adsorbate-free InAs(110), reaction Sb(CH3)3(g) → Sb(CH3)2* + CH3* (dissociative adsorption; Sb(CH3)2 goes to the As atom and CH3 to the In atom) at two bonded surface atoms (bare In and bare As), 1.57 nm² surface cell; r2SCAN+rVV10; formed Sb-As bond length in the final state (FS): 2.63 Å; formed C-In bond length in the final state (FS): 2.18 Å